{"compound": "BN", "space_group": "F-43m", "system": "K on B's site", "method": "r2SCAN", "net atomic charge of K from Bader analysis, defect charge state +2 [e]": 0.75, "net atomic charge of K from Bader analysis, defect charge state +1 [e]": 0.73, "net atomic charge of K from Bader analysis, defect charge state -2 [e]": 0.60}
{"compound": "B20 RuSi", "system": "potassium interstitial defect (K(i))", "method": "r2SCAN", "remark": "the guest may have taken a host atom's site; this charge state isn't settled", "net atomic charge of K from Bader analysis, defect charge state -1 [e]": 0.45}